First-principles data

crystal; space group; system; method; theoretical bandgap [eV]; expt.
L11 NiCu; R-3m; -1.5% uniaxial strain along [0001]; DFT (PBEsol); 0.0; -
LiNbO3; C2/m; at a pressure of 12 GPa; DFT (PBE); 3.1; LiNbO3 (R3c) at ambient pressure: band gap = 4.0 eV (approximate)
hexagonal Na3Sb; P63/mmc; (0001) plane strained biaxially by -0.8%; DFT (PBEsol); 0.4; unstrained Na3Sb (α, P63/mmc): band gap = 1.1 eV
Ga2AlPAs2; P3m1; -; PW91; 0.8; -
ordered Cs1.5Rb0.5LiInF6; R3m; -; DFT (r2SCAN); 6.3; -
Sr2HfSnO6; I4/m; -; r2SCAN+rVV10; 4.9; -
Ga3P2As; I-4m2; -; PBE0; 2.8; -
Ga3ScO6; R3; -; hybrid DFT (HSE06); 5.2; -
In3GaAl2N6; Cm; uniaxially strained by -2% along [100]; DFT (PBEsol); 0.7; -
CdHf3O4H6; Fm-3m; at a pressure of 12 GPa; PBE0@PBE; 4.3; -
Heusler MnCo2Sb; -; -; DFT (r2SCAN); 0.0; -
Mn3ZnC; Pm-3m; spin polarisation off; DFT (PBEsol); 0.0; -